- InAlP$_2$ [P3m1], mercury replacing aluminum, 1/9 substitution: DFT-PBEsol lattice constant a 4.009 Å, lattice constant c 6.606 Å, mean distance from the doped site to its 4 nearest neighbours 2.532 Å, change in volume per atom 0.807 %
- TaMo$_3$S$_8$, freestanding sheet: DFT (LDA) (remark: doubtful: it includes the strain energy of another functional's geometry) energy of mixing from MoS2 and TaS2 as such sheets 21.36 meV/atom
- InGaAlP$_3$ [Imm2], neutral aluminum interstitial, 30-atom supercell, elemental reference states: DFT-PBE defect formation energy 3.34 eV
- Hf3TiC4 [R-3m], neutral Hf vacancy (site 2 of 2), 32-atom cell: DFT (LDA) density of states within about 0.4 eV of the Fermi level 0.293 states/eV per atom
- L10 AuCu [P4/mmm]: DFT-PBEsol density of states within about 0.2 eV of the Fermi level 0.309 states/eV per atom, mean Fermi velocity 10.88 10⁵ m/s
- Sn$_2$PtS$_4$Se$_2$ [P3m1]: PBE+D3(BJ) lattice constant a 3.697 Å, lattice constant c 16.53 Å
- tetragonal rutile VO$_2$, (100)-oriented surface, 6.9 Å slab: DFT-PBE mean distance to the nearest neighbour 1.842 Å, distance between the film's outermost nuclei 6.540 Å, shortest distance between two atoms 1.788 Å
- Mg$_2$SnSiN$_4$ [Pc]: DFT (LDA) mean electron mass 0.28 m_e
- CaMn2Pb2 [I4/mmm], (100) surface, 6.8 Å film: DFT-PBE (remark: not the ground state) net moment 1.28 μB/atom
- InAlTe$_3$ [R$\bar{3}$]: PBE+D3(BJ) (remark: doubtful) density of states within about 0.2 eV of the Fermi level 0.022 states/eV per atom
- chalcopyrite MgSiN2 [I-42d], neutral N vacancy, 32-atom cell: DFT (LDA) (remark: doubtful: the moment doesn't fit the electron count, so bands are partly filled on this k-mesh) net spin moment of the cell 0.783 μB, largest spin moment on one atom 0.089 μB
- SrMgSe$_2$ [P4/mmm], (110)-oriented surface, 11.8 Å slab: DFT-r2SCAN surface energy 0.23 J/m2
- rock-salt PbSe [Fm-3m], (110) surface, 4.3 Å film: DFT-PBEsol mean distance to the nearest neighbour 2.816 Å, distance between the film's outermost nuclei 1.958 Å, shortest distance between two atoms 2.816 Å
- Mg5CdO6 [C2/m], neutral Cd-on-Mg antisite (site 2 of 3), 36-atom cell, from the pure elements: RPBE (remark: doubtful: it includes the strain energy of another functional's geometry) defect formation energy 3.91 eV
- wurtzite AlN: DFT-HSE06 computed widest gap near the Fermi level 5.635 eV, computed gap between filled and empty levels 5.635 eV; vs experiment: band gap = 6.2 eV (2H, direct)
- FeNiGe$_2$ [Pmn2$_1$], (010)-oriented surface, 10.9 Å slab: DFT-PBEsol (remark: doubtful) work function 4.85 eV